First-principles data

PBEsol on HSE06 geometries gives the W_{Hf}-Zr_{Hf} complex in baddeleyite-type HfO2 (charge +1, spin 1/2, about C1 symmetry, nucleus: W with 7 O at 1.91 to 2.21 Å, part of the defect and with the most spin) (remark: transition-metal guests' couplings missed their lab check; much of the isotropic part may be the PAW potential's error; the PAW potential made test molecules' isotropic parts too large; the orbital term is left out, and may be large; the isotropic part lacks core polarization) a ¹⁸³W isotropic hyperfine coupling constant of -110 MHz.
HSE06 gives Sc on Hf's site next to W on Hf's site in HfZrO4 in Pc (polar orthorhombic phase, Hf and Zr in alternate (001) planes, charge 0, spin 1/2, about C1 symmetry, nucleus: W with 7 O at 1.94 to 2.23 Å, part of the defect and with the most spin) (remark: transition-metal guests' couplings missed their lab check; much of the isotropic part may be the PAW potential's error; the PAW potential made test molecules' isotropic parts too large; the orbital term is left out, and may be large; the isotropic part lacks core polarization; in a test radical the isotropic part was over 25% off the all-electron value) a ¹⁸³W isotropic hyperfine coupling constant of -177 MHz.
PBEsol on HSE06 geometries gives W_{i} in ZB GaAs (charge +3, spin 3/2, about Td symmetry, nucleus: W with 4 Ga at 2.69 to 2.70 Å and 6 As at 2.80 to 2.81 Å, part of the defect and with the most spin) (remark: transition-metal guests' couplings missed their lab check; much of the isotropic part may be the PAW potential's error; the PAW potential made test molecules' isotropic parts too large; the orbital term is left out, and may be large; the isotropic part lacks core polarization) a ¹⁸³W isotropic hyperfine coupling constant of -34.0 MHz.